Crystal & System & Functional & Remark & Result \\
\hline
oxygen vacancy near the a-HfO2/a-InGa3Zn2O8 interface & d_int = 1.0 Å (in a-HfO2, from interface #1) & TASK & one site in one model; one charge is only metastable; includes a wider rearrangement of the stack; a lower structure may be missing; the same calculation in HSE06 missed its lab check & thermodynamic transition level ε(+2/+1) relative to the valence band maximum of amorphous InGa3Zn2O8 3.86 eV; thermodynamic transition level ε(+2/0) relative to the valence band maximum of amorphous InGa3Zn2O8 3.67 eV \\
missing O atom with N added, near the boundary of amorphous Al2O3 on amorphous InGa3Zn2O8 & d_int = 4.9 Å (in a-InGa3Zn2O8, from interface #1) & HISS & one site in one model; includes a wider rearrangement of the stack; the same calculation in HSE06 missed its lab check & thermodynamic transition level ε(+3/+2) relative to the valence band maximum of amorphous InGa3Zn2O8 1.74 eV; thermodynamic transition level ε(+2/+1) relative to the valence band maximum of amorphous InGa3Zn2O8 2.62 eV \\